DFT results

Q: What does r2SCAN give for TiVInC in P-6m2?
A: The ρ(300 K) is 45.9 μΩ-cm.

Q: What does LDA give for KCu3Se2 in P-3m1?
A: The V/N is 22.9 A^3/atom.

Q: What does r2SCAN+D3(BJ) give for Rb2CaCdF6 in Fm-3m?
A: The lowest Γ-point phonon frequency excluding acoustic modes (imaginary reported as negative) is -53.80 1/cm, the average electronic part of the relative permittivity is 2.176, the long-wavelength index of refraction (isotropic average) is 1.475 and the birefringence (n_e − n_o) is 0.000.

Task: estimate the HSE12s result for InGaBAlP4 in Pm.
Answer: calculated direct gap E_g,dir 1.216 eV

Q: What does PBEsol give for Sc4HfTaCo6 in I4/mmm?
A: The net spin moment is 0.21 Bohr magnetons per atom.

Q: What does LDA give for Nb3Fe2Pd in P4/mmm?
A: The net spin moment is 0.28 Bohr magnetons per atom.

Q: What does RPA@r2SCAN give for Nb2Al in I4/mmm?
A: The ΔH_f is -0.19 eV atom⁻¹.

Q: What does PBEsol give for CuAgSi2N2O2 in Pm (remark: without LO-TO splitting)?
A: The top zone-centre optical mode is 1133 1/cm.